## Co2FeSe4 (space group C2/m)
r2SCAN meta-GGA results
V/N: 17.4 Å3/atom